[ωB97X-D3(BJ)] reactant complex of the gas-phase ligand exchange Al(CH3CH(CH3)O)(CH3)2 + Zn(C2H5)2 → Al(C2H5)(CH3)2 + Zn(CH3CH(CH3)O)(C2H5), total electron spin 0: length of the Al–O bond that is cleaved in the reaction = 1.73 angstrom, Mayer bond order of the Al–O bond broken in the reaction = 0.88, length of the Zn–C bond that is cleaved in the reaction = 1.99 angstrom, Mayer bond order of the Zn–C bond broken in the reaction = 0.93, distance between the Al and C atoms that become bonded in the reaction = 3.34 angstrom, MBO of the Al–C bond that forms in the reaction = 0.00
[ωB97X-D3(BJ)] gaseous AlO2⁻, singlet, anion of: aluminium dioxide: aluminum–oxygen distance (centre to ligand) = 1.630 angstrom, θ(O–Al–O) = 180 deg